Calculated properties

monoclinic P21/c ZrO2 with 6.25% cation-site Ba doping and 3.12% of O sites vacant for charge compensation (+2% biaxial strain relative to the polar phase's (111) plane, lowest-energy orientation for this phase, one Zr30Ba2O62 SQS cell) was studied in r²SCAN+rVV10, where its mean Bader net atomic charge on barium equals 1.54 e, its mean Bader net atomic charge on zirconium equals 2.67 e and its mean Bader net atomic charge on oxygen equals -1.34 e. L12 ZrRh3 (DFT-r2SCAN optimised crystal structure) was studied in LAK + Boltzmann transport with a constant relaxation time (remark: the same calculation in r2SCAN missed its lab check on Hall coefficients for a constant mean free path), where its ordinary Hall coefficient for ω_cτ ≪ 1 at 295 K (R_H < 0 for electrons) equals 1.82 ×10⁻¹⁰ m³/C. W on In's site with added H near the interface of amorphous Al2O3 on amorphous In3GaZn2O8 (6.5 Å into the amorphous In3GaZn2O8 from interface 1) was studied in hybrid DFT (HSE06) (remark: one site in one model; shallow levels aren't counted), where its thermodynamically stable charge state with E_F at the valence band maximum of amorphous In3GaZn2O8 equals 4 e and its q(E_F = E_CBM), a-In3GaZn2O8 equals 3 e. Within hybrid DFT (HSE06), a Ga monovacancy (V(Ga)) in beta-Ga2O3 in C2/m, #12 (at the Ga site with 4 O neighbors (average distance 1.84 Å), spin moment 3 μB in the +2 charge state and 2 μB in the +1 charge state) (remark: the same atoms are lower as another defect; the spin is unsure) is found to have a generalised configuration coordinate offset ΔQ between the +2 and +1 charge states of 2.87 amu^½ Å and a maximum atomic displacement between charge states +2 and +1 of 0.26 Å. Within ωB97M-V//ωB97X-D3(BJ), gaseous NiH(dmap)⁺ (doublet, cation of: (1-dimethylamino-2-propoxo)hydridonickel) is found to have a relative electronic energy of the quartet state (doublet = 0) of 0.42 eV. the gas-phase reaction ZnMe(NMe2) → Zn(NMe2) + Me was studied in CCSD(T)//PBE0-D3(BJ) (remark: the same calculation in ωB97M-V missed its lab check), where its BDE at 298 K equals 327.0 kJ mol⁻¹. the aqueous cleavage of the Si-Cl bond of SiCl(OH)2-Cl by water (3 further explicit waters, in pure water, associative path) was studied in ωB97M-V/SMD//B3LYP-D4 (remark: this method missed its lab check; a structure keeps a stray imaginary mode), where its electronic energy of TS2 (Si-Cl bond cleavage and H transfer) relative to the separated reactants equals -25.6 kJ mol⁻¹. A Se-for-C substitution (Se(C)) in 3C-SiC (1×10²⁰ cm⁻³ of defects in the +2 charge state, neglecting phonon-carrier scattering) was studied in HSE06 (partly with r²SCAN force constants) + T-matrix and Boltzmann transport (remark: the same calculation in r2SCAN missed its lab check on dopants that give free carriers), where its average phonon-defect scattering rate at 2 THz due to the mass difference only equals 0.44 ns⁻¹, its average phonon-defect scattering rate at 3 THz due to the mass difference only equals 3.0 ns⁻¹, its average phonon-defect scattering rate at 4 THz due to the mass difference only equals 15 ns⁻¹, its average phonon-defect scattering rate at 6 THz due to the mass difference only equals 240 ns⁻¹, its average phonon-defect scattering rate at 8 THz due to the mass difference only equals 110 ns⁻¹ and its average phonon-defect scattering rate at 12 THz due to the mass difference only equals 60 ns⁻¹. perovskite-phase CaTiO3 with La occupying 2 of the Ca sites and Al occupying 2 of the Ti sites in 8 formula units (one SQS supercell, lattice and ions fully relaxed) was studied in DFT-PBEsol (remark: not checked against measurements; the perovskite cell's tilts and polarity may come from its cation order), where its total energy minus the combined energy of 0.75 CaTiO3 and 0.25 LaAlO3, each in the perovskite structure equals 44.0 meV per formula unit. Within RPBE + harmonic transition-state theory on rescaled r²SCAN geometries and vibrations, F(i) diffusion in PtAl2 in Fm-3m, #225 (at 1 bar F2, assuming a dilute solution and no compound formation) (remark: not checked against measurements; a lower, broken-up form of the interstitial isn't counted; one hop wasn't confirmed by a DFT saddle, so a barrier may be higher; in at least one functional the barrier is too small to resolve; beyond the dilute limit, so only a formal value) is found to have a log10 permeability in atoms/(m·s) at 100 °C of 34.2, a log10 permeability in atoms/(m·s) at 400 °C of 27.1 and a log10 permeability in atoms/(m·s) at 800 °C of 23.8. Within DFT-PBEsol, the band of the Si-H stretch of SiH bonded to three Si (one mode per cell) at the reacting site after the step PH3(g) → PH2* + H* (at the two atoms of one dimer (bare Si and bare Si)) on clean, 2×1-reconstructed (001) face of silicon (computational cell 2.4 nm² in area) (remark: not checked against measurements; the product may have lower forms) is found to have an out-of-plane IR intensity per cell of 9.0 km/mol. Within harmonic transition-state theory on optB88-vdW//rev-vdW-DF2, the reaction Ru(C6H6)(tmm)* + O* → Ru(CH2C(CH)CH2)(C6H6)* + OH* on Ru(0001) (tmm: trimethylenemethane) (remark: the same calculation in rev-vdW-DF2 missed its lab check on barriers) is found to have a common logarithm of the rate constant of the forward reaction in s⁻¹ per site, at 200 °C and unit coverages of -2.1, a common logarithm of the rate constant of the forward reaction in s⁻¹ per site, at 300 °C and unit coverages of 0.4, a common logarithm of the rate constant of the forward reaction in s⁻¹ per site, at 400 °C and unit coverages of 2.2 and a lg(k_rev/s⁻¹) at 300 °C, site-normalised, unit coverages of -15.5. initially bare amorphous InGaZnO4, after adsorbing 6.9 H per nm² (1.16 nm² cell) was studied in HSE06//r²SCAN+rVV10 (remark: a rebuilt layer, which a real surface needn't reach; one patch of a glass that a learned potential made), where its highest occupied state of the slab's upper half relative to the vacuum level equals -6.28 eV and its LUMO energy of the top half of the slab with respect to the vacuum level equals -3.48 eV. Within HSE06-D3(BJ)//r²SCAN+rVV10, the reaction O-H* + Hf(MeCp)2Me(OMe) → O-Hf(MeCp)2(OMe)* + CH4 (first ligand exchange) on hydroxylated monoclinic-phase HfO2 (-111), OH site density 2.3 per nm² terminal plus 2.3 per nm² bridging (slab model with a 1.31 nm² lateral cell) (remark: not checked against measurements) is found to have an adsorption energy before reaction (negative if bound) of -1.84 eV and an overall reaction energy at the best site found, separated reactants to separated products of -3.54 eV. Within DFT (r2SCAN), an O atom (neighbours Ga at 1.94 Å (which has 5 O), Ga at 1.95 Å (5 O), Ga at 2.15 Å (5 O), In at 2.18 Å (5 O); 2.49 Å from the defect) at an O vacancy (charge 0; the missing O was bonded to 1 In and 2 Ga; nearest metals Ga at 1.5 Å, Ga at 1.5 Å, In at 2.3 Å, Ga at 2.7 Å and Ga at 3.5 Å) in amorphous In-Ga-Zn oxide (In:Ga:Zn = 2:3:1) (remark: not checked against measurements; a learned potential made the glass; with the core hole its sign may differ) is found to have an initial-state O 1s core-level shift (CLS) from the mean O binding energy in the defect-free film of 0.26 eV and an initial-state chemical shift of the O 1s XPS binding energy from the same atom's defect-free value of -0.37 eV. The reaction MoO2Cl2 → MoO2Cl* + Cl* (dissociative adsorption) on bare Pt(111) facet (slab model with a 1.07 nm² lateral cell) was studied in r²SCAN+rVV10 (remark: its electronic state is in doubt; the saddle covers only a later part of the step; the saddle may be that of another motion), where its d(Mo–Cl) at the TS (bond cleaved) equals 3.26 Å and its lower bound on the imaginary frequency of the transition state equals 63 1/cm. Within r²SCAN on r²SCAN+rVV10 geometries, a surface O atom (bonded to H and Si, and to Hf of the adsorbate; level with the adsorbate-free surface's top heavy atom) beside the adsorbed product of the step O-Hf(NEtMe)3* + iPrOH → O-Hf(NEtMe)2(OiPr)* + HNEtMe (earlier: Hf(NEtMe)4 binds at O-H and loses NEtMe as HNEtMe) on α-cristobalite SiO2(101) with 4.9 single silanols per nm² (coverage 0.61 per nm²) (remark: the product may have lower forms) is found to have a ground-state q_Bader(O) of -1.49 e and a Bader charge on core-ionised O, counting the hole's positive charge of -0.91 e. the gas-phase dissociation Sn(nBu)Cl3⁺ → SnCl3⁺ + nBu was studied in ωB97M-V//ωB97X-D3(BJ) (remark: not checked against measurements), where its 0 K dissociation energy equals 1.78 eV. the calcium–tin neutral-atom pair in isolation (collision treated classically, repulsive wall only, lowest state found, as a function of relative translational energy) was studied in scalar-relativistic CCSD(T) (remark: not checked against measurements), where its transport cross-section σ_tr at E = 100 eV equals 4.73 Å², its transport cross-section σ_tr at E = 300 eV equals 2.77 Å², its transport cross-section σ_tr at E = 1000 eV equals 1.42 Å² and its transport cross-section σ_tr at E = 3000 eV equals 0.709 Å². Within HSE06 (relaxed in HSE06), the F dopant at the O site of amorphous Ga-Zn-O with cation ratio Ga:Zn = 2:1 (O site originally coordinated by three Ga atoms at 1.89, 1.93 and 1.96 Å) (remark: a learned potential made the glass; not checked against measurements; one site in one model; includes a lasting rearrangement of the glass) is found to have a (+/-) thermodynamic transition level below the conduction band edge of 0.02 eV. Within DFT (r2SCAN), an O atom (bonded to 1 In and 3 Zn; 3.42 Å from the defect) at interstitial H (charge -1; as a hydroxyl; nearest metals Zn at 2.4 Å, Zn at 2.4 Å, Zn at 2.5 Å, In at 2.7 Å and In at 3.0 Å) in amorphous In-Zn-O with In:Zn = 1:1 (remark: such values missed their lab check; a learned potential made the glass; it may ionize in a larger cell; metals trap two of the electrons, and in HSE06 such forms are almost never as stable as charge +1; the sign means little, as η is near 1) is found to have a ¹⁷O NMR quadrupolar coupling parameter C_Q of 0.95 MHz and a η (EFG) of 0.94. Dy-doped anatase TiO2 with 2 Dy substituting for Ti and 1 oxygen vacancy per 8 formula units (lowest-energy configuration found, zero stress) was studied in DFT (LDA) (remark: the same calculation in r2SCAN+rVV10 missed its lab check; the anatase cell is probably only metastable; the anatase cell is partly reconstructed; these methods wrongly put other TiO2 phases below rutile), where its E − E_rutile equals -86.7 meV per formula unit. the third saddle point on the path by which the OH⁻ anion cleaves the Si–N bond of the silicon nitride model compound Si(NH2)(OH)2-NH2 in water (3 further explicit waters, etchant at 1 mol/L, associative path; at this point: H transfer) was studied in ωB97M-V/SMD//B3LYP-D4, where its Si-N Wiberg bond order (bond to the leaving group) equals 0.79, its IAO charge on the central Si atom equals 1.79 e and its intrinsic atomic orbital (IAO) charge of the departing nitrogen equals -1.05 e. Within PBEsol on rescaled r²SCAN geometries, a free-standing (100) slab, 1.21 nm thick, of NbAs in I41md, #109 (number of atomic layers: 7, T: 300 K, transport axis: [010]) (remark: not checked against measurements; functionals differ widely on its moments) is found to have a width-normalized ballistic conductance of 4.32 G₀/nm, a ballistic conductance per unit cross-sectional area of 0.278 ×10¹⁵ S/m², a conductance per unit cross section relative to bulk in the ballistic limit of 5.12 and a conductivity ratio σ/σ_bulk assuming equal, constant relaxation times of 2.00. A Zn atom (bonded to 4 O; 3.15 Å from the defect) at an O vacancy (charge +2; the missing O was bonded to 2 In and 2 Zn; nearest metals Zn at 2.3 Å, In at 2.4 Å, Zn at 2.5 Å, In at 2.6 Å and Zn at 3.0 Å) in amorphous In-Ga-Zn oxide (In:Ga:Zn = 5:1:6) was studied in DFT (r2SCAN) (remark: not checked against measurements; a learned potential made the glass; without the cell's charged background, about 0.2 eV higher per unit of positive charge; with the core hole its sign may differ), where its initial-state Zn 1s core-level shift (CLS) from the mean Zn binding energy in the defect-free film equals 0.10 eV and its initial-state chemical shift of the Zn 1s XPS binding energy from the same atom's defect-free value equals 0.04 eV. a free-standing (010) film of 6 cation layers cut from polar orthorhombic (Pca21) ZrO2 (polar axis c, with 1 HCl taken up on each face per 27 Å² cell) was studied in PBEsol on r²SCAN+rVV10 geometries (remark: not checked against measurements; sensitive to the arrangement of H), where its magnitude of the vacuum potential step across the slab equals 0.00 eV. The reaction Sc* + 3 F* → Sc vacancy + ScF3(g) at a top Sc atom (originally bonded to 6 F) on ScF3(100) at its sixfold site (1.62 nm² cell) was studied in r²SCAN+rVV10 (remark: not checked against measurements; includes a rearrangement of the surface; the vacancy's form may be peculiar to r2SCAN+rVV10), where its energy cost of releasing the etch product from the surface into the gas phase equals 4.58 eV. Within r²SCAN+rVV10, antipolar orthorhombic (Pbca) Hf0.5Zr0.5O2 with Sc on 6.25% of the cation sites and compensating vacancies on 1.56% of the O sites (clamped to the polar phase's (111) plane at -1% biaxial strain, in its own lowest orientation, one quasi-random Hf15Zr15Sc2O63 cell) is found to have a CN_eff(O) of 3.4 and an average bond distance of O to its bonded neighbors of 2.130 Å. Within ωB97M-V with measured sublimation enthalpies, the reaction Rh(C2H4)2(acac)(g) + 9/2 CH3CH(CH3)OH(g) → Rh(s) + Hacac(g) + 9/2 CH3C(CH3)O(g) + 4 CH4(g) (Hacac: acetylacetone (enol), acac: acetylacetonate) (remark: this method missed its lab check) is found to have a ΔH(298 K) of reaction of -2.25 eV. Within DFT (r2SCAN), a free-standing (101) slab, 0.75 nm thick, of Mo2N in I41/amd, #141 (12 atomic layers, Mo termination top and bottom, bulk-truncated d_12 = 0.94 Å to the mixed Mo/N layer, 300 K, I ∥ [1-1-1]) (remark: not checked against measurements) is found to have a G_ball/W (ΔE_F = -0.2 eV) of 6.21 G₀/nm, a G_ball/W (ΔE_F = -0.1 eV) of 5.05 G₀/nm, a G_ball/W (ΔE_F = +0.1 eV) of 5.16 G₀/nm and a G_ball/W (ΔE_F = +0.2 eV) of 4.42 G₀/nm. A C atom (in C13H17HfO; bonded to H, 2 C and Hf; C-C 1.45 to 1.46 Å, C-Hf 2.49 Å) of the adsorbed product of the step O-H* + Hf(MeCp)2Me(OMe) → O-Hf(MeCp)2(OMe)* + CH4 on hydroxylated α-Al2O3(0001) (15.3 bridging OH/nm²) (at a coverage of 0.73/nm²) was studied in PBEsol ΔSCF on r²SCAN+rVV10 geometries (remark: not checked against measurements; the product may have lower forms), where its core-level C 1s binding-energy shift (relative to C bonded to H, 2 C and Hf in gaseous Hf(MeCp)2Me(OMe), 1.42, 1.42 and 2.50 Å from its heavy neighbours) equals -2.75 eV. Within optB88-vdW//rev-vdW-DF2, the surface reaction CHC(O)O_ads → CO2_ads + CH_ads over Ir(111) (remark: the same calculation in rev-vdW-DF2 missed its lab check) is found to have an activation energy from the adsorbed reactant of 0.65 eV.